Task: estimate the PBEsol result for the (110) surface of MgHgTe2 (I-42d) (13.7 Å film).
Answer: computed electronic band gap 1.28 eV

Task: estimate the optB86b-vdW result for ordered Mg0.5Hg0.5S(100) surface (Pna2_1) (slab thickness = 14.2 Å).
Answer: computed electronic band gap 1.57 eV

Task: estimate the HSE06 result for IrSb (P63/mmc).
Answer: computed electronic band gap 0.00 eV

Q: What does HSE06 give for Ag2GeSSe2(010) surface (Cmc2_1) (slab thickness = 7.1 Å)?
A: The computed electronic band gap is 2.08 eV.

Task: estimate the TM result for CaAuAs (P6_3mc).
Answer: computed electronic band gap 0.00 eV

Q: What does HSE06 give for Ag3I2ClBr6 (C2/m)?
A: The computed electronic band gap is 1.39 eV.

Task: estimate the HSE06 result for a (100)-oriented slab of Pd2Zn5 (approx. thickness 13 Å, Li instead of the outermost Zn).
Answer: computed electronic band gap 0.00 eV

Q: What does revM11 give for ordered In0.8Ga0.2P0.6Sb0.4 (Imm2)?
A: The computed electronic band gap is 5.06 eV.